## RuO2(100) on AlTaO4(010)
r2SCAN+rVV10 with HSE06 band edges results
remark: this method failed a lab check: a barrier's change between two metals on one substrate
Ec − EF at the interface: 3.06 eV
EF − Ev at the interface: 1.93 eV